With DFT-PBEsol, we obtain for Ge₂Tc₄Zr [P4₂/mnm] a magnetic moment of 0.00 μB/atom.
Calculations on the (101) surface of Ni2PtSi6 [Immm] with RPBE yield an adsorption energy of H by RPBE of -0.22 eV, an adsorption energy of CO by RPBE of -0.05 eV and an adsorption energy of H less that of CO by RPBE of -0.17 eV.
Calculations on TiV4MoO9 [P321] with hybrid DFT (HSE06) yield a calculated least direct gap of 1.21 eV, a density of 5.27 g/cm³ and an energy above competing phases of 32 meV/atom.
With r²SCAN+rVV10, against HSE06's band edges, we obtain for the H interstitial in BAs (boron arsenide) [R-3m] a formation energy of interstitial H⁺ at the valence-band top of 1.77 eV.
Calculations on GaHf₅Sb₃ [P6₃/mcm] with DFT (r2SCAN) yield a formation energy of -0.62 eV/atom.
Calculations on SrGa₂O₄ (strontium gallate) [Fd-3m] with DFT (r2SCAN) yield a density of 5.50 g/cm³ and a cohesive energy of 4.92 eV/atom.
Calculations on N₄₀Ti₃₃ [P-1] with DFT (r2SCAN) yield a density of 4.83 g/cm³, an energy above competing phases of 27 meV/atom, a cohesive energy of 6.51 eV/atom and a states at Fermi level of 0.27 per eV per atom.
Calculations on the (130) surface of Rb3Er2SbS6 [C2/m] with DFT (r2SCAN) yield a surface energy of 0.44 J/m2.
Calculations on Al₃GaO₆ (12-1) [P2₁] with DFT (r2SCAN) yield a surface energy of 1.73 J/m2.
With r²SCAN+rVV10, we obtain for HgK₂Te [Fm-3m] a bulk modulus of 19 GPa.
With DFT (r2SCAN), we obtain for Ac₅Nd₃O₁₂ (01-11) [P3m1] a surface energy of 0.90 J/m2.
With learned potential, on a structure that it relaxed and DFT didn't, we obtain for Au₃N₂Ta₆ (010) [C2/m] (slab: large) an adsorption energy of H by a learned potential, on a structure that it relaxed and DFT didn't of -1.18 eV.